DFT results

We ran collision-limit rate theory on PW6B95-D3(BJ)//ωB97X-D3(BJ) on the gas-phase ligand exchange TiCpCl3 + BH3 → TiHCpCl2 + BH2Cl (remark: not checked against measurements; no saddle was found, and the real rate may be far lower) and found that its log10 of the upper-bound bimolecular rate constant in cm³/(molecule·s) at 100 °C (high-pressure limit) is -16.4, its log10 of the upper-bound bimolecular rate constant in cm³/(molecule·s) at 200 °C (high-pressure limit) is -14.9, its log10 of the upper-bound bimolecular rate constant in cm³/(molecule·s) at 300 °C (high-pressure limit) is -13.8 and its log10 of the upper-bound bimolecular rate constant in cm³/(molecule·s) at 400 °C (high-pressure limit) is -13.1.
We ran CCSD(T)//ωB97X-D3(BJ) on the gas-phase EI fragmentation FSO$_3$H + e⁻ → [HOSFO]⁺ + O + 2e⁻ (parent molecule: fluorosulfonic acid) (remark: not checked against measurements) and found that its thermochemical reaction threshold ΔE(0 K) is 15.59 eV.
We ran r²SCAN-D4/SMD//B3LYP-D4 on the aqueous cleavage of the P-O bond of PO(OH)2-OSi(OH)3 (a cluster model of phosphosilicate glass) by HF with H3O⁺ (3 further explicit waters, etchant at 1 mol/L, its parts already together, associative path) (remark: this method missed its lab check) and found that its Gibbs energy change ΔG for forming the prereaction complex from the separated reactants at 25 °C is 2.0 kJ mol⁻¹, its ΔG$_{TS1}$ referenced to the separate reactants (P–F bond making and H transfer, T = 25 °C) is 76.0 kJ mol⁻¹, its G(first intermediate, adduct) − G(separated reactants) at 25 °C is 50.6 kJ mol⁻¹, its Gibbs energy ΔG of transition state 2 (transfer of hydrogen) relative to the infinitely separated reactants at 25 °C is 75.3 kJ mol⁻¹, its Gibbs free energy of the second intermediate (adduct) relative to the separated reactants at 25 °C is 75.5 kJ mol⁻¹ and its ΔG‡ for P-O cleavage with H transfer via TS3 measured from the separated reactants at 25 °C is 87.0 kJ mol⁻¹.
When the (N$_\text{O}$ + N$_\text{O}$) complex in InGaZnO$_4$ (space group P2/m, monoclinic) (Ga and Zn ordered in rows, charge +3, C1 symmetry, atom: one of the defect's two N, with 1 N and 1 In as neighbours) is calculated with r2SCAN (remark: further local modes may be missing), the ω$_E$ (stiffest axis, all other atoms clamped) is 1355 1/cm, the single-atom vibrational frequency along the axis of intermediate stiffness with all other atoms frozen is 367 1/cm and the Einstein wavenumber along the softest principal axis (all other atoms fixed) is 252 1/cm.
We ran r²SCAN+rVV10 on a C atom (in C8H24N4Zr; bonded to 3 H and N; one of 8 alike) of reacted Zr(NMe2)4 (split into C6H18ClN3Zr (with Cl from the slab, with no bond to the surface) and C2H6N (on Si)) on Si(100)-(2×1) with the dangling bond of every dimer atom saturated by one Cl (coverage 0.85 per nm²) (remark: other products may be lower) and found that its shortest C–H bond is 1.09 Å, its maximum C–H bond length is 1.10 Å, its r(C-N) is 1.44 Å and its vertical distance above the highest heavy atom of the adsorbate-free surface is 3.3 Å.
We ran PBEsol on r²SCAN geometries on one impact of a neutral 25 eV Ar atom on fluorinated monoclinic HfO$_2$(-111) with 18.3 × 10¹⁴ F atoms/cm² (incident along the normal, on a line that passes 1.14 Å from F 1.0 Å above the top and 1.30 Å from Hf 0.5 Å below the top, slab at 0 K) (remark: not checked against measurements; one trajectory, not a mean; too near zero to tell its sign) and found that its residual energy change ΔE (relaxed slab and departed species at rest minus unperturbed slab and free projectile) is 0.01 eV.
We ran ωB97X-D3(BJ) on gaseous GaCl2Br (name: bromodichlorogallium) and found that its Hirshfeld charge on Ga is 0.50 e, its Hirshfeld partial charge on each chlorine atom is -0.18 e and its Hirshfeld charge on Br is -0.14 e.
We ran PBEsol on HSE06 geometries on the (V$_\text{O}$ + V$_\text{Ti}$) complex in rutile (TiO$_2$) (charge -1, spin 1/2, about C1 symmetry, nucleus: Ti with 6 O at 1.75 to 2.14 Å, 1.98 Å from the atom with the most spin) (remark: this charge is never the stable one) and found that its isotropic hyperfine parameter a for ⁴⁷Ti is 2.94 MHz, its anisotropic HFCC b(⁴⁷Ti) in A∥ = A$_{iso}$ + 2b is 0.17 MHz, its C$_Q$(⁴⁷Ti) is 26.6 MHz and its site spin magnetisation (Voronoi-cell integration) is -0.026 electrons.
When the gas-phase ion-pair formation e⁻ + SiH2=NH → SiH2⁺ + NH⁻ + e⁻ (parent molecule: silanimine) is calculated with r²SCAN-D4//ωB97X-D3(BJ) (remark: not checked against measurements), the thermochemical reaction threshold ΔE(0 K) is 13.28 eV.
We ran HSE06 on near-interfacial V_O defect containing 2 added H atoms, a-SiO$_2$ on a-InGaZnO$_4$ (1.6 Å into the amorphous SiO2 from interface 1) (remark: one site in one model; the passivant doesn't stay bonded at the defect; its depth differs with its charge) and found that its total spin magnetization in charge state +4 is 0.00 μB.
When an O atom (bonded to 4 Zn; 2.81 Å from the defect) at an O vacancy holding one H (charge +1; as H on metal; the missing O was bonded to 2 In and 2 Zn; nearest metals Zn at 1.7 Å, In at 2.5 Å, In at 2.7 Å, Zn at 2.8 Å and Ga at 3.1 Å) in amorphous In-Ga-Zn oxide (In:Ga:Zn = 5:1:3) is calculated with r2SCAN (remark: not checked against measurements; a learned potential made the glass; includes a lasting rearrangement of the glass; without the cell's charged background, about 0.2 eV higher per unit of positive charge; with the core hole its sign may differ), the initial-state oxygen 1s core-electron binding energy minus its mean value in the film without defects is 0.33 eV and the O 1s binding energy shift without final-state effects, relative to the same atom in the absence of the defect is -0.23 eV.
When W at the Mo(110)/Ru(0001) coincidence interface (one solute atom per 1.05 nm², matched at 15:16 surface cells, rotated by 24.7°, Ru strained by 3% and 0.9%) is calculated with r2SCAN (remark: this method missed its lab check; an idealized interface, with no sites tried inside the Ru), the solute-induced change in the work of separation per solute atom in the Rice-Wang model, solute on the Mo side after fracture (negative = embrittling) is 0.01 eV and the change in the Griffith work of interfacial separation due to the solute (solute on the Mo fracture surface) is 0.00 J m⁻².
We ran r²SCAN+rVV10 on one adsorbed Cu atom at a B-type step (triangular microfacet) of Cu(111) with an alternating Cu–Mn step edge (remark: the added element's arrangement is assumed) and found that its energy change for attachment to the step from the lower terrace, relative to the terrace site is -0.639 eV.
We ran DD-PBE0 on interstitial O in amorphous Ga-Zn oxide (Ga:Zn = 1:1) (at a site where it rests at charge 0 as a peroxide ion, with O bonded to Ga at 1.98 Å, Zn at 2.15 Å, and O bonded to Ga at 1.92 Å, Zn at 1.98 Å, Zn at 2.15 Å, Fermi level at the conduction band minimum, against ½O2) (remark: a learned potential made the glass; not checked against measurements, and a related check on crystals missed; one site in one model) and found that its defect formation energy, q = 0 is 1.10 eV and its defect formation energy, q = -2 is -2.60 eV.
When gaseous ReF is calculated with ωB97M-V//PBE0-D3(BJ) (remark: a ground state's spin is unsure), the ground-state spin multiplicity (2S+1) is 5.
When an isolated pair of neutral He and W atoms (lowest electronic state found, relative to the separate atoms) is calculated with scalar-relativistic LDA (remark: not checked against measurements), the two-body interaction energy at 0.35 Å separation is 672.0 eV, the two-body interaction energy at 0.4 Å separation is 474.9 eV, the two-body interaction energy at 0.45 Å separation is 342.5 eV and the two-body interaction energy at 0.5 Å separation is 250.8 eV.
When an N atom (in C8H25MoN4; bonded to H, 2 C and Mo) of reacted Mo(NMe2)4 (turned into C8H25MoN4 (with H from the slab, on O)) on amorphous SiO$_2$ surface at a coverage of 4.1 OH per nm² (coverage 0.69 per nm²) is calculated with HSE06 ΔSCF on r²SCAN+rVV10 geometries (remark: its lab check passed, but had no case like this; one small patch, and a learned potential made the glass; the surface is metastable, as it has a lower form; other products may be lower), the E$_B$(N 1s) (adsorbate-free surface E$_{vac}$ = 0, calibrated to one experimental line) is 404.99 eV.
We ran RPBE//rev-vdW-DF2 on MoNI$_3$(ads) on β-Mo$_2$N(001) (Mo/N-term.) (remark: the same calculation in rev-vdW-DF2 missed its lab check; the program warned about an electronic state; some starts fell apart, so it may be short-lived) and found that its formation energy referenced to solid Mo and gas-phase HI, NH$_3$ and H$_2$ is -3.54 eV.
When the reaction Si-N + H2O → Si-OH + H-N of one molecule with one Si-N bond in Hf$_2$Si$_2$O$_5$N$_2$ in the amorphous state (at one 1.69 Å bond picked for a low transition state, with the attacked Si bonded to 3 O and 1 N, and the leaving N to 1 Si and 3 Hf at angles of 95°, 97° and 138° to the bond) is calculated with rev-vdW-DF2 on r²SCAN+rVV10 geometries (remark: the same calculation in r2SCAN+rVV10 missed its lab check on reaction energies; a learned potential made the glass; other bonds change too; the search is unsure in glasses with a metal; the attacked bond doesn't fully break), the energy of reaction from the separated gas molecule and glass, negative when energetically favored is -0.54 eV.
We ran ωB97M-V//ωB97X-D3(BJ) on the reaction NbO(NH$_2$)$_2$(g) + e⁻ → NbO(NH$_2$)⁻(g) + NH$_2$(g) (remark: not checked against measurements; a ground state's spin is unsure) and found that its thermochemical reaction threshold ΔE(0 K) is 3.55 eV.
When an adlayer of C2H5 on Al/Rh-terminated RhAl(110) (1.01 nm² cell) is calculated with rev-vdW-DF2 (remark: a forced packing, past saturation), the work function at a coverage of 9.9 per nm² is 3.98 eV and the mean net charge per adsorbate from Bader analysis, coverage 9.9 per nm² is -0.40 e.
We ran r²SCAN+rVV10 on a Ga atom (in C2H5Ga; bonded to C, and to O and 2 Ir of the surface) of reacted GaEt3 (split into C2H5Ga (on Ir and O), C2H5 (on O) and C2H5 (on Ir)) on Ir(111), with a quarter layer of O in fcc hollows (2×2) (coverage 0.98 per nm²) (remark: other products may be lower) and found that its r(Ga-C) is 1.96 Å, its length of the Ga-O bond to the substrate is 1.94 Å, its shortest Ga–Ir_surf bond distance is 2.50 Å, its d$_{max}$(Ga–Ir) to the surface is 2.53 Å and its vertical distance above the highest heavy atom of the adsorbate-free surface is 0.8 Å.
When the gas-phase dissociative ionization e⁻ + Hhfac → CF3C(OH)CC(O)CF3⁺ (rearranged) + H + 2 e⁻ (parent molecule: hexafluoroacetylacetone (enol)) is calculated with r²SCAN-D4//ωB97X-D3(BJ), the thermochemical reaction threshold ΔE(0 K) is 14.31 eV.
We ran HSE06 on r²SCAN geometries on interstitial H (charge 0; as H on metal; nearest metals Zn at 1.8 Å, Zn at 1.9 Å, In at 2.0 Å, Zn at 2.4 Å and Ga at 3.2 Å) in amorphous In-Ga-Zn oxide (In:Ga:Zn = 2:1:1) (remark: not checked against measurements; a learned potential made the glass; this form is never the stable one in HSE06) and found that its In, Ga and H hyperfine-induced ESR width (SD of the full spectrum about its centre) is 25.4 mT, its square root of the second central moment of the full EPR spectrum due to In, Ga and H hyperfine interactions without the nucleus contributing most is 16.5 mT and its participation ratio (PR) of the spin density as a fraction of a roughly 170-atom cell is 0.045.